{"formula": "Cu3AuF8", "sg": "C2/m, monoclinic", "xc": "r2SCAN+D3(BJ)", "remark": "not the ground state", "mean Au–neighbor distance (4 nearest neighbors) [Å]": 2.088, "mean Cu–neighbor distance (4 nearest neighbors) [Å]": 1.897}
{"formula": "AgAuAlAsS4", "sg": "P1", "xc": "PBEsol", "mean Au–neighbor distance (4 nearest neighbors) [Å]": 2.626}